Relaxed structures from a DFT study of SiH3N(CH3)2 adsorbed on Si-terminated PtSi(011) (axes b < a < c) precovered with 3.8 CH2CHCH2 per nm²

They can include metastable forms and reference structures, such as a clean host or a free molecule. Learned potentials proposed many of the starting structures, and made any amorphous part.

A slab (C20H39NPt48Si49), relaxed in rev-vdW-DF2 with the first 48 atoms held:
157
Lattice="13.2958 0 0 -5.9615 11.8844 0 0 0 27.5" pbc="T T F"
Si 6.135 1.099 6
Si 12.101 1.52 6
Si 1.321 4.07 6
Si 7.286 4.491 6
Si -3.494 7.041 6
Si 2.472 7.462 6
Si 4.988 10.012 6
Si -2.342 10.433 6
Pt 3.877 0.831 6.859
Pt 8.06 2.352 6.859
Pt -0.938 3.802 6.859
Pt 3.245 5.323 6.859
Pt 7.544 6.773 6.859
Pt -1.569 8.294 6.859
Pt 2.729 9.744 6.859
Pt 6.912 11.265 6.859
Pt 10.164 0.376 7.21
Pt 1.167 1.826 7.21
Pt 5.35 3.347 7.21
Pt 9.648 4.797 7.21
Pt 0.535 6.318 7.21
Pt 4.834 7.768 7.21
Pt -4.279 9.289 7.21
Pt 0.019 10.739 7.21
Si 7.906 0.108 8.069
Si 10.422 2.658 8.069
Si 3.091 3.079 8.069
Si 5.607 5.629 8.069
Si -1.723 6.051 8.069
Si 0.793 8.601 8.069
Si 6.758 9.022 8.069
Si -4.021 11.572 8.069
Si 4.608 0.151 9.099
Si 7.124 2.701 9.099
Si -0.206 3.122 9.099
Si 2.31 5.672 9.099
Si 8.275 6.093 9.099
Si -2.505 8.643 9.099
Si 3.461 9.065 9.099
Si 5.977 11.615 9.099
Pt 0.567 0.984 9.958
Pt 4.866 2.433 9.958
Pt 9.049 3.955 9.958
Pt 0.051 5.405 9.958
Pt 4.234 6.926 9.958
Pt 8.533 8.376 9.958
Pt -0.58 9.897 9.958
Pt 3.719 11.347 9.958
Pt 1.556 7.897 10.245
Pt 6.937 0.469 10.267
Pt 11.178 1.955 10.298
Pt 2.118 3.435 10.257
Pt 6.358 4.937 10.262
Pt -2.686 6.401 10.282
Pt 5.789 9.387 10.271
Pt -3.266 10.866 10.26
Si 2.86 1.287 11.085
Si 8.938 1.637 11.081
Si -1.947 4.26 11.105
Si 4.096 4.628 11.093
Si 6.517 7.245 11.079
Si -0.689 7.585 11.071
Si 1.71 10.205 11.059
Si 7.785 10.56 11.081
Si -0.462 1.18 12.315
Si 5.537 1.606 12.265
Si 8.053 4.158 12.263
Si 0.687 4.578 12.308
Si 3.243 7.109 12.296
Si 9.187 7.561 12.279
Si -1.586 10.096 12.289
Si 4.366 10.529 12.303
Pt 1.536 2.36 13.009
Pt 5.717 3.92 12.993
Pt 0.882 6.911 12.989
Pt -3.92 9.867 13.043
Pt 0.398 11.295 13.034
Pt 10.511 0.933 13.14
Pt 10.013 5.358 13.101
Pt 5.218 8.32 13.075
Pt 2.416 9.285 13.126
Pt 3.6 0.402 13.186
Pt 7.833 1.856 13.192
Pt -1.259 3.363 13.228
Pt 2.989 4.83 13.237
Pt 7.266 6.341 13.159
Pt -1.813 7.805 13.157
Pt 6.675 10.776 13.177
Si 1.323 0.118 14.11
Si 3.843 2.701 14.089
Si 9.743 3.128 14.073
Si -0.976 5.682 14.124
Si 5.013 6.068 14.075
Si 7.484 8.637 14.121
Si 0.143 9.059 14.103
Si 2.633 11.549 14.121
C 3.264 4.737 15.55
H -1.822 10.819 15.701
H 6.778 4.108 15.786
C 4.239 5.874 15.806
C 3.731 3.33 15.892
H 0.486 3.643 15.935
H 2.246 4.94 15.885
H 0.536 6.317 15.874
C 1.267 0.289 16.018
H 7.081 1.642 16.025
N 9.305 3.319 16
H 8.885 5.418 15.954
C -0.367 5.683 15.964
H 3.702 6.813 16.016
C 7.692 8.548 16.026
H -3.476 9.125 16.031
C -0.337 9.22 15.972
H 4.958 10.7 16.032
C 2.795 11.146 15.987
H -0.632 1.379 16.143
H -1.06 8.401 16.125
H 1.977 1.115 16.201
H 10.257 1.425 16.256
H 10.581 4.996 16.293
H 7.206 9.494 16.341
C -0.972 10.522 16.329
H 1.862 10.634 16.263
Si 7.53 2.998 16.41
H 7.075 7.725 16.427
C 3.985 10.337 16.382
H 8.743 0.219 16.532
H 2.962 2.782 16.461
H 4.671 3.298 16.464
C 9.541 4.718 16.488
H -4.243 11.269 16.46
C -0.049 0.596 16.639
C 0.003 4.379 16.593
H 4.955 5.68 16.625
H -1.069 6.245 16.603
C -4.21 8.505 16.56
H 0.543 9.002 16.603
C 10.207 2.394 16.761
H 11.211 2.833 16.787
C 3.935 9.225 17.122
C -0.596 11.34 17.319
H 4.842 8.678 17.386
H 4.831 0.388 17.51
H 2.987 8.821 17.491
H 9.353 4.76 17.572
C -3.809 7.8 17.624
C 6.793 11.872 17.724
H 9.841 2.273 17.794
H 7.562 3.135 17.903
C -0.212 4.063 17.875
H -2.777 7.848 17.98
H 0.247 11.107 17.977
H 11.777 0.243 18.137
H 8.793 7.176 18.193
H 7.351 11.083 18.238
H 0.088 3.095 18.282
H -0.701 4.763 18.56

A slab (C20H39NPt48Si49), relaxed in rev-vdW-DF2 with the first 48 atoms held:
157
Lattice="13.2958 0 0 -5.9615 11.8844 0 0 0 27.5" pbc="T T F"
Si 6.135 1.099 6
Si 12.101 1.52 6
Si 1.321 4.07 6
Si 7.286 4.491 6
Si -3.494 7.041 6
Si 2.472 7.462 6
Si 4.988 10.012 6
Si -2.342 10.433 6
Pt 3.877 0.831 6.859
Pt 8.06 2.352 6.859
Pt -0.938 3.802 6.859
Pt 3.245 5.323 6.859
Pt 7.544 6.773 6.859
Pt -1.569 8.294 6.859
Pt 2.729 9.744 6.859
Pt 6.912 11.265 6.859
Pt 10.164 0.376 7.21
Pt 1.167 1.826 7.21
Pt 5.35 3.347 7.21
Pt 9.648 4.797 7.21
Pt 0.535 6.318 7.21
Pt 4.834 7.768 7.21
Pt -4.279 9.289 7.21
Pt 0.019 10.739 7.21
Si 7.906 0.108 8.069
Si 10.422 2.658 8.069
Si 3.091 3.079 8.069
Si 5.607 5.629 8.069
Si -1.723 6.051 8.069
Si 0.793 8.601 8.069
Si 6.758 9.022 8.069
Si -4.021 11.572 8.069
Si 4.608 0.151 9.099
Si 7.124 2.701 9.099
Si -0.206 3.122 9.099
Si 2.31 5.672 9.099
Si 8.275 6.093 9.099
Si -2.505 8.643 9.099
Si 3.461 9.065 9.099
Si 5.977 11.615 9.099
Pt 0.567 0.984 9.958
Pt 4.866 2.433 9.958
Pt 9.049 3.955 9.958
Pt 0.051 5.405 9.958
Pt 4.234 6.926 9.958
Pt 8.533 8.376 9.958
Pt -0.58 9.897 9.958
Pt 3.719 11.347 9.958
Pt -2.693 6.402 10.247
Pt 6.937 0.469 10.279
Pt 11.181 1.956 10.255
Pt 2.121 3.437 10.278
Pt 6.364 4.925 10.256
Pt 1.55 7.904 10.26
Pt 5.792 9.379 10.254
Pt -3.265 10.876 10.251
Si 2.85 1.295 11.081
Si 8.938 1.642 11.085
Si -1.942 4.25 11.088
Si 4.124 4.607 11.083
Si 6.533 7.226 11.088
Si -0.705 7.592 11.078
Si 1.704 10.211 11.084
Si 7.774 10.573 11.092
Si -0.431 1.178 12.315
Si 5.524 1.616 12.293
Si 8.026 4.141 12.299
Si 0.72 4.558 12.28
Si 3.225 7.1 12.288
Si 9.187 7.542 12.272
Si -1.561 10.084 12.29
Si 4.361 10.542 12.29
Pt 10.519 0.98 13.035
Pt 5.702 3.932 13.047
Pt 10.024 5.326 12.974
Pt 0.896 6.883 13.013
Pt 5.196 8.306 12.992
Pt -3.919 9.87 12.983
Pt 3.597 0.388 13.146
Pt 1.548 2.357 13.105
Pt 0.4 11.287 13.102
Pt 7.815 1.857 13.174
Pt -1.219 3.372 13.211
Pt 3.007 4.813 13.172
Pt 7.248 6.339 13.199
Pt -1.829 7.786 13.197
Pt 2.435 9.301 13.156
Pt 6.638 10.761 13.214
Si 1.338 0.099 14.095
Si 3.821 2.687 14.133
Si 9.779 3.123 14.113
Si -0.977 5.666 14.085
Si 4.959 6.087 14.109
Si 7.506 8.636 14.073
Si 0.18 9.021 14.091
Si 2.68 11.62 14.115
C -1.657 7.684 15.509
C 6.873 10.632 15.538
H -2.7 7.859 15.796
C -0.704 8.835 15.785
H 5.835 10.817 15.829
C -5.461 11.773 15.8
H 5.276 0.525 15.946
H 7.378 4.14 15.863
C -1.147 6.295 15.871
C 7.367 9.234 15.875
H -1.26 9.774 15.942
H -0.039 0.829 15.999
C 4.206 2.446 16
C 9.413 3.321 15.987
C 4.636 6.222 15.996
H 2.463 6.574 15.958
H 3.522 10.316 16.009
C 3.103 11.338 15.969
H 5.121 3.037 16.187
H 9.86 0.161 16.258
H 9.09 2.315 16.307
C 8.361 4.324 16.314
H 4.582 5.171 16.332
C 4.42 1.028 16.411
H -1.901 5.71 16.417
H -0.207 6.311 16.442
C 3.398 6.953 16.39
H 6.605 8.648 16.412
H 8.311 9.217 16.442
H 10.368 3.551 16.491
H 5.531 6.671 16.459
H 3.374 2.903 16.564
H -0.032 8.659 16.643
H 1.066 10.807 16.613
H -4.748 11.581 16.618
H -0.523 2.962 16.802
C 1.911 11.462 16.854
H 1.44 4.429 17.058
C 8.532 5.413 17.072
C 3.359 8.014 17.203
C 3.657 0.371 17.293
H 7.712 6.108 17.259
H 9.49 5.644 17.544
H 2.418 8.506 17.459
H -2.099 11.216 17.562
H 4.266 8.428 17.653
H 2.802 0.86 17.766
Si 0.376 3.661 17.769
C 7.747 0.429 17.879
H 8.558 1.102 18.169
H 6.826 0.482 18.461
H -0.422 1.068 18.6
H -0.459 4.638 18.552
N 1.153 2.463 18.751
H 2.826 3.684 19.153
C 0.362 1.375 19.309
H 1.004 0.496 19.501
C 2.233 2.889 19.632
H 2.913 2.044 19.841
H -0.125 1.647 20.268
H 1.864 3.273 20.604

A slab (C20H39NPt48Si49), relaxed in rev-vdW-DF2 with the first 48 atoms held:
157
Lattice="13.2958 0 0 -5.9615 11.8844 0 0 0 27.5" pbc="T T F"
Si 6.135 1.099 6
Si 12.101 1.52 6
Si 1.321 4.07 6
Si 7.286 4.491 6
Si -3.494 7.041 6
Si 2.472 7.462 6
Si 4.988 10.012 6
Si -2.342 10.433 6
Pt 3.877 0.831 6.859
Pt 8.06 2.352 6.859
Pt -0.938 3.802 6.859
Pt 3.245 5.323 6.859
Pt 7.544 6.773 6.859
Pt -1.569 8.294 6.859
Pt 2.729 9.744 6.859
Pt 6.912 11.265 6.859
Pt 10.164 0.376 7.21
Pt 1.167 1.826 7.21
Pt 5.35 3.347 7.21
Pt 9.648 4.797 7.21
Pt 0.535 6.318 7.21
Pt 4.834 7.768 7.21
Pt -4.279 9.289 7.21
Pt 0.019 10.739 7.21
Si 7.906 0.108 8.069
Si 10.422 2.658 8.069
Si 3.091 3.079 8.069
Si 5.607 5.629 8.069
Si -1.723 6.051 8.069
Si 0.793 8.601 8.069
Si 6.758 9.022 8.069
Si -4.021 11.572 8.069
Si 4.608 0.151 9.099
Si 7.124 2.701 9.099
Si -0.206 3.122 9.099
Si 2.31 5.672 9.099
Si 8.275 6.093 9.099
Si -2.505 8.643 9.099
Si 3.461 9.065 9.099
Si 5.977 11.615 9.099
Pt 0.567 0.984 9.958
Pt 4.866 2.433 9.958
Pt 9.049 3.955 9.958
Pt 0.051 5.405 9.958
Pt 4.234 6.926 9.958
Pt 8.533 8.376 9.958
Pt -0.58 9.897 9.958
Pt 3.719 11.347 9.958
Pt 1.555 7.897 10.242
Pt 6.937 0.47 10.268
Pt 11.178 1.956 10.297
Pt 2.118 3.434 10.256
Pt 6.358 4.936 10.263
Pt -2.685 6.401 10.281
Pt 5.788 9.386 10.269
Pt -3.264 10.866 10.261
Si 2.861 1.286 11.089
Si 8.938 1.637 11.083
Si -1.946 4.26 11.106
Si 4.096 4.627 11.093
Si 6.516 7.245 11.077
Si -0.692 7.586 11.074
Si 1.71 10.204 11.057
Si 7.787 10.559 11.078
Si -0.462 1.183 12.314
Si 5.537 1.607 12.267
Si 8.051 4.156 12.262
Si 0.685 4.58 12.31
Si 3.238 7.11 12.297
Si 9.184 7.562 12.279
Si -1.59 10.101 12.292
Si 4.363 10.532 12.3
Pt 1.535 2.361 13.009
Pt 5.716 3.918 12.997
Pt 0.878 6.915 12.986
Pt -3.923 9.867 13.045
Pt 0.4 11.297 13.031
Pt 10.513 0.937 13.136
Pt 10.011 5.361 13.094
Pt 5.212 8.32 13.07
Pt 2.412 9.288 13.127
Pt 3.6 0.403 13.192
Pt 7.834 1.855 13.198
Pt -1.26 3.367 13.233
Pt 2.987 4.83 13.236
Pt 7.262 6.341 13.158
Pt -1.818 7.809 13.166
Pt 6.671 10.776 13.168
Si 1.32 0.117 14.107
Si 3.841 2.701 14.092
Si 9.739 3.132 14.072
Si -0.979 5.688 14.125
Si 5.009 6.068 14.076
Si 7.476 8.637 14.113
Si 0.124 9.064 14.096
Si 2.644 11.549 14.124
C 3.256 4.738 15.548
H 6.74 4.027 15.763
C 4.236 5.87 15.806
C 3.712 3.328 15.894
H 2.237 4.949 15.878
H 8.795 5.427 15.935
H 0.519 6.353 15.871
H 4.982 10.507 15.894
H -0.103 11.483 15.931
C 1.23 0.284 16.01
N 9.304 3.348 16
H 0.479 3.677 15.972
C -0.379 5.713 15.967
H 3.701 6.81 16.023
C 7.666 8.554 16.019
H -3.477 9.032 16.036
C -0.209 9.274 15.985
C 2.877 11.167 15.993
H -0.617 1.462 16.114
H 7.152 1.595 16.122
H 1.972 1.077 16.213
H 10.515 5.085 16.227
H 10.341 1.502 16.272
H -0.947 8.524 16.307
H 7.216 9.52 16.325
C 4.011 10.259 16.337
H 2.931 2.781 16.446
Si 7.545 2.985 16.434
H 7.011 7.76 16.419
C -0.625 10.647 16.411
H 1.929 10.76 16.372
H -4.323 11.243 16.448
H 8.969 0.251 16.5
H 4.643 3.291 16.482
C 9.495 4.764 16.459
H 0.756 8.993 16.453
C -0.085 0.641 16.606
C 0 4.424 16.619
H 4.952 5.671 16.624
H -1.089 6.282 16.593
C 9.051 8.454 16.566
C 10.24 2.47 16.774
H 11.223 2.953 16.806
C 3.915 9.2 17.148
C -1.584 10.929 17.3
H 4.786 8.583 17.379
H 9.337 4.815 17.548
H 4.135 0.079 17.553
C 9.401 7.741 17.643
H 2.969 8.915 17.618
C 12.662 0.031 17.662
H 9.872 2.337 17.804
H -2.162 10.151 17.803
H 7.576 3.187 17.919
C -0.203 4.132 17.909
H -2.866 7.725 18.01
H 11.687 0.32 18.058
H 8.666 7.16 18.208
H 7.205 11.089 18.171
H 0.104 3.172 18.33
H -0.688 4.843 18.585

A slab (C20H39NPt48Si49), relaxed in rev-vdW-DF2 with the first 48 atoms held:
157
Lattice="13.2958 0 0 -5.9615 11.8844 0 0 0 27.5" pbc="T T F"
Si 6.135 1.099 6
Si 12.101 1.52 6
Si 1.321 4.07 6
Si 7.286 4.491 6
Si -3.494 7.041 6
Si 2.472 7.462 6
Si 4.988 10.012 6
Si -2.342 10.433 6
Pt 3.877 0.831 6.859
Pt 8.06 2.352 6.859
Pt -0.938 3.802 6.859
Pt 3.245 5.323 6.859
Pt 7.544 6.773 6.859
Pt -1.569 8.294 6.859
Pt 2.729 9.744 6.859
Pt 6.912 11.265 6.859
Pt 10.164 0.376 7.21
Pt 1.167 1.826 7.21
Pt 5.35 3.347 7.21
Pt 9.648 4.797 7.21
Pt 0.535 6.318 7.21
Pt 4.834 7.768 7.21
Pt -4.279 9.289 7.21
Pt 0.019 10.739 7.21
Si 7.906 0.108 8.069
Si 10.422 2.658 8.069
Si 3.091 3.079 8.069
Si 5.607 5.629 8.069
Si -1.723 6.051 8.069
Si 0.793 8.601 8.069
Si 6.758 9.022 8.069
Si -4.021 11.572 8.069
Si 4.608 0.151 9.099
Si 7.124 2.701 9.099
Si -0.206 3.122 9.099
Si 2.31 5.672 9.099
Si 8.275 6.093 9.099
Si -2.505 8.643 9.099
Si 3.461 9.065 9.099
Si 5.977 11.615 9.099
Pt 0.567 0.984 9.958
Pt 4.866 2.433 9.958
Pt 9.049 3.955 9.958
Pt 0.051 5.405 9.958
Pt 4.234 6.926 9.958
Pt 8.533 8.376 9.958
Pt -0.58 9.897 9.958
Pt 3.719 11.347 9.958
Pt -2.693 6.403 10.246
Pt 6.937 0.469 10.279
Pt 11.18 1.955 10.255
Pt 2.121 3.437 10.277
Pt 6.364 4.925 10.255
Pt 1.55 7.904 10.259
Pt 5.792 9.378 10.254
Pt -3.265 10.877 10.252
Si 2.85 1.295 11.08
Si 8.938 1.642 11.088
Si -1.942 4.251 11.085
Si 4.125 4.607 11.082
Si 6.534 7.225 11.09
Si -0.705 7.592 11.079
Si 1.704 10.211 11.084
Si 7.774 10.572 11.092
Si -0.431 1.175 12.314
Si 5.525 1.617 12.294
Si 8.025 4.144 12.3
Si 0.719 4.559 12.279
Si 3.224 7.101 12.288
Si 9.188 7.543 12.273
Si -1.56 10.083 12.289
Si 4.36 10.542 12.292
Pt 10.519 0.978 13.037
Pt 5.701 3.932 13.047
Pt 10.027 5.328 12.969
Pt 0.895 6.885 13.009
Pt 5.196 8.306 12.994
Pt -3.916 9.869 12.983
Pt 3.598 0.388 13.146
Pt 1.548 2.357 13.101
Pt 0.401 11.29 13.101
Pt 7.816 1.86 13.179
Pt -1.218 3.369 13.207
Pt 3.006 4.812 13.17
Pt 7.248 6.34 13.203
Pt -1.826 7.787 13.2
Pt 2.434 9.302 13.157
Pt 6.639 10.759 13.214
Si 1.342 0.098 14.091
Si 3.817 2.687 14.134
Si 9.778 3.127 14.107
Si -0.978 5.662 14.085
Si 4.956 6.087 14.108
Si 7.508 8.637 14.075
Si 0.179 9.024 14.093
Si 2.678 11.621 14.118
C -1.639 7.676 15.517
C 6.875 10.632 15.536
H -2.686 7.83 15.806
C -0.708 8.845 15.787
H 5.838 10.81 15.832
C -5.468 11.781 15.791
H 5.115 0.456 15.937
C -1.098 6.298 15.871
C 7.38 9.238 15.876
H -1.28 9.777 15.932
H -0.065 0.832 15.959
C 4.211 2.457 16.003
C 9.461 3.367 15.985
H 7.337 3.926 16.005
C 4.63 6.223 15.995
H 2.434 6.396 15.97
H 3.459 10.307 16.035
C 3.074 11.341 15.979
H 5.169 2.986 16.155
H 9.848 0.142 16.273
C 8.329 4.272 16.318
H 4.668 5.176 16.347
C 4.34 1.038 16.447
H 9.272 2.35 16.368
H 10.409 3.726 16.418
H -0.127 6.326 16.384
H 5.485 6.754 16.445
C 3.339 6.858 16.386
H 6.628 8.652 16.428
H 8.331 9.23 16.432
H -1.797 5.702 16.476
H 3.429 2.987 16.574
H 1.012 10.878 16.598
H -4.765 11.614 16.624
H -0.038 8.689 16.65
H 0.857 3.29 16.797
C 1.871 11.515 16.842
C 8.442 5.462 16.922
H 7.567 6.082 17.124
H 9.41 5.858 17.238
C 3.223 7.938 17.167
C 3.604 0.462 17.405
H 12.025 2.218 17.45
H 2.249 8.364 17.416
H 4.1 8.433 17.595
H -2.205 11.302 17.687
C 7.712 0.506 17.846
H 2.834 1.014 17.949
Si -0.05 2.932 17.93
H 8.537 1.161 18.139
H 6.783 0.595 18.412
H 1.262 5.382 18.355
N -0.576 4.395 18.681
H 0.7 1.984 18.828
H -0.062 6.426 18.931
C 0.392 5.422 19.028
H 10.793 3.681 19.155
H -2.262 5.426 19.413
C -1.779 4.435 19.497
H 0.761 5.324 20.069
H -1.573 4.256 20.571

A slab (C20H39NPt48Si49), relaxed in rev-vdW-DF2 with the first 48 atoms held:
157
Lattice="13.2958 0 0 -5.9615 11.8844 0 0 0 27.5" pbc="T T F"
Si 6.135 1.099 6
Si 12.101 1.52 6
Si 1.321 4.07 6
Si 7.286 4.491 6
Si -3.494 7.041 6
Si 2.472 7.462 6
Si 4.988 10.012 6
Si -2.342 10.433 6
Pt 3.877 0.831 6.859
Pt 8.06 2.352 6.859
Pt -0.938 3.802 6.859
Pt 3.245 5.323 6.859
Pt 7.544 6.773 6.859
Pt -1.569 8.294 6.859
Pt 2.729 9.744 6.859
Pt 6.912 11.265 6.859
Pt 10.164 0.376 7.21
Pt 1.167 1.826 7.21
Pt 5.35 3.347 7.21
Pt 9.648 4.797 7.21
Pt 0.535 6.318 7.21
Pt 4.834 7.768 7.21
Pt -4.279 9.289 7.21
Pt 0.019 10.739 7.21
Si 7.906 0.108 8.069
Si 10.422 2.658 8.069
Si 3.091 3.079 8.069
Si 5.607 5.629 8.069
Si -1.723 6.051 8.069
Si 0.793 8.601 8.069
Si 6.758 9.022 8.069
Si -4.021 11.572 8.069
Si 4.608 0.151 9.099
Si 7.124 2.701 9.099
Si -0.206 3.122 9.099
Si 2.31 5.672 9.099
Si 8.275 6.093 9.099
Si -2.505 8.643 9.099
Si 3.461 9.065 9.099
Si 5.977 11.615 9.099
Pt 0.567 0.984 9.958
Pt 4.866 2.433 9.958
Pt 9.049 3.955 9.958
Pt 0.051 5.405 9.958
Pt 4.234 6.926 9.958
Pt 8.533 8.376 9.958
Pt -0.58 9.897 9.958
Pt 3.719 11.347 9.958
Pt -2.692 6.402 10.247
Pt 6.937 0.469 10.28
Pt 11.181 1.956 10.256
Pt 2.121 3.437 10.276
Pt 6.364 4.925 10.255
Pt 1.549 7.904 10.26
Pt 5.792 9.379 10.255
Pt -3.265 10.877 10.251
Si 2.85 1.295 11.08
Si 8.938 1.642 11.086
Si -1.942 4.251 11.087
Si 4.125 4.608 11.08
Si 6.534 7.226 11.09
Si -0.706 7.592 11.081
Si 1.704 10.21 11.084
Si 7.774 10.572 11.093
Si -0.43 1.178 12.314
Si 5.526 1.617 12.292
Si 8.027 4.145 12.298
Si 0.72 4.558 12.278
Si 3.225 7.102 12.288
Si 9.189 7.543 12.274
Si -1.56 10.08 12.292
Si 4.359 10.543 12.291
Pt 10.518 0.979 13.037
Pt 5.704 3.933 13.043
Pt 10.027 5.327 12.973
Pt 0.897 6.882 13.011
Pt 5.196 8.308 12.994
Pt -3.916 9.87 12.983
Pt 3.601 0.388 13.146
Pt 1.552 2.358 13.099
Pt 0.398 11.287 13.106
Pt 7.814 1.859 13.175
Pt -1.218 3.371 13.209
Pt 3.008 4.813 13.169
Pt 7.25 6.343 13.202
Pt -1.825 7.784 13.204
Pt 2.432 9.301 13.157
Pt 6.637 10.763 13.214
Si 1.343 0.1 14.088
Si 3.822 2.687 14.131
Si 9.779 3.126 14.11
Si -0.972 5.661 14.087
Si 4.959 6.088 14.106
Si 7.507 8.642 14.077
Si 0.179 9.019 14.098
Si 2.676 11.62 14.114
C -1.643 7.665 15.524
C 6.877 10.647 15.539
H -2.688 7.833 15.811
C -0.699 8.824 15.796
H 5.841 10.835 15.835
C -5.457 11.788 15.79
H 7.36 4.115 15.861
C -1.126 6.276 15.88
C 7.372 9.25 15.878
H 5.107 0.455 15.977
H -0.037 0.846 15.977
C 4.224 2.467 16
C 9.413 3.345 15.982
C 4.641 6.224 15.994
H 2.443 6.363 15.991
H -1.264 9.758 15.959
H 3.515 10.318 16.009
C 3.094 11.339 15.969
H 5.192 2.981 16.141
H 9.849 0.166 16.254
H 9.114 2.338 16.321
C 8.343 4.332 16.296
H 4.692 5.18 16.35
H -1.873 5.684 16.427
H -0.18 6.281 16.442
C 3.345 6.847 16.385
H 5.494 6.766 16.437
H 6.611 8.665 16.419
H 8.316 9.235 16.444
C 4.327 1.054 16.461
H 10.365 3.601 16.478
H 3.454 3.019 16.568
H 1.066 10.79 16.627
H -4.75 11.605 16.615
H -0.022 8.653 16.651
C 1.901 11.464 16.853
C 8.497 5.444 17.024
C 3.223 7.941 17.144
H 7.662 6.124 17.203
C 3.559 0.501 17.407
H 2.247 8.36 17.398
H 9.455 5.712 17.477
H 4.098 8.455 17.55
H 11.325 1.471 17.711
H -2.278 11.342 17.708
C 7.725 0.45 17.86
H 2.783 1.077 17.918
H 8.524 1.143 18.135
H 6.805 0.5 18.444
H 4.692 10.929 18.517
H 0.268 2.013 18.573
H 5.888 9.608 18.619
Si 12.272 1.321 18.857
C 5.561 10.558 19.082
N 6.645 11.525 19.054
H -5.081 10.131 19.242
C -5.448 11.059 19.721
H -4.651 11.812 19.651
H 11.638 1.996 20.043
H 5.223 10.325 20.112
H 7.681 10.835 20.794
